DFT results

Formula & Space group & Method & C$_{24}$ [GPa] & C$_{25}$ [GPa] & C$_{26}$ [GPa] & C$_{34}$ [GPa] & C$_{35}$ [GPa] & C$_{36}$ [GPa] \\
\hline
ordered SnSe$_{0.5}$S$_{1.5}$ & P$\bar{1}$ & r2SCAN+rVV10 & 1.9 & 0.5 & 26.1 & 5.5 & -18.1 & 4.9 \\